## Ge(100)-(2×1) passivated with one Cl per dimer atom (two per dimer), etch step Br(g) → Br (on the site's own Ge), with none of the surface's bonds parted (the first reaction of Br• near the Ge-Ge dimer bond of (*Ge)2(*GeCl)GeCl), 1.28 nm² slab cell
r²SCAN+rVV10 results
remark: its electronic state is in doubt; the etchant has already bound at the start; the saddle may be that of another motion
Ge-Br distance at the transition state (a bond that the reaction forms): 2.73 Å
lower bound on the transition state's imaginary frequency: 80 cm-1